compound & system & functional & remark & ¹⁷O quadrupolar coupling constant C_Q [MHz] & EFG asymmetry parameter η \\
\hline
amorphous InGaZnO4 of low density (5.53 g/cm³) & O atom (bonded to 1 In, 1 Ga and 2 Zn at 1.86 to 2.34 Å), defect-free, quenched sample 7 & r2SCAN & such values missed their lab check; a learned potential made the glass & 1.13 & 0.42 \\